DFT results

At the r2SCAN with semicore states level, a Ga atom (bonded to 5 O at 1.87 to 2.34 Å) in amorphous InGaZnO4 (defect-free, quenched sample 5) (remark: such values missed their lab check; a learned potential made the glass) shows a NQCC C_Q for Ga-71 of 25.7 MHz.